DFT results

LDA (VWN) gives Zr2Ta2NbCo (space group C2/m) an average DOS within approximately ±0.2 eV of the Fermi level of 0.819 states/eV per atom.

PBEsol+D3(BJ)+SOC predicts that BaMgAgGa (space group R3m) (at 3 GPa) has an average DOS within approximately ±0.2 eV of the Fermi level of 0.627 states/eV per atom and a Fermi-surface average of v_F of 3.573 10⁵ m/s.

r2SCAN predicts that L12 titanium trialuminide (space group Pm-3m, No. 221) (+1.5% biaxial strain in the (001) plane) has an average DOS within approximately ±0.2 eV of the Fermi level of 0.563 states/eV per atom, a Fermi-surface average of v_F of 5.318 10⁵ m/s, an energy difference ΔE with respect to the unstrained lattice of 4.891 meV/atom and an average in-plane stress (σ_xx + σ_yy)/2 (tensile > 0) of 3.370 GPa.

r²SCAN+D3(BJ) gives MgCd3Ga5 (space group Fmm2, No. 42) an average DOS within approximately ±0.2 eV of the Fermi level of 0.346 states/eV per atom.